Simulation summary

tetragonal Co₉PtFe₂ (space group #123) | MACE-MPA-0 (machine-learned potential) | Hill-averaged shear modulus G_H: 77.80 GPa | modulus of elasticity (Hill average): 203.4 GPa | C11: 239.3 GPa | C12: 135.4 GPa | C13: 153.8 GPa | C33: 219.6 GPa
trigonal ZnMgPI (space group #156) | AM05 (remark: without LO-TO splitting) | highest Γ-point phonon frequency: 403 cm⁻¹